Simulation summary

At the PET-OMAD-S (machine-learned potential) level, the V_Ag[0] defect (next to 9 Ag and 3 Al) in Ag3Al intermetallic (C2/c) (32-atom supercell, Ag-rich conditions) shows a formation energy of 0.8 eV.